Computed values

HSE06 ΔSCF on r2SCAN+rVV10 geometries run on (101)-oriented α-cristobalite SiO2 with a single-silanol surface concentration of 4.9 × 10¹⁴ cm⁻², Si atom (in a molecule with no bond to the surface; bonded to 3 H and N) of intact adsorbed SiH3(NMe2), coverage 0.61 per nm² (remark: not checked against measurements) finished: core-level Si 2p3/2 binding-energy shift (relative to Si bonded to 3 H and N in gaseous SiH3(NMe2)) = 0.13 eV
PBEsol ΔSCF on r2SCAN+rVV10 geometries run on bare monoclinic-phase HfO2 (-111) substrate, Si atom (bonded to 4 F, and to O of the surface) of intact adsorbed SiF4, coverage 0.76 per nm² (remark: not checked against measurements; at best metastable, as a reacted form is lower) finished: Si 2p3/2 CLS relative to Si coordinated to 4 F in an isolated SiF4 molecule = -2.97 eV